Computed values

| Compound | Space group | Functional | Refractive index for light polarized along the a axis | n_b | Refractive index for light polarized along the c axis |
|---|---|---|---|---|---|
| RbVO₆S | P2₁2₁2₁ | r2SCAN meta-GGA | 1.870 | 1.694 | 1.719 |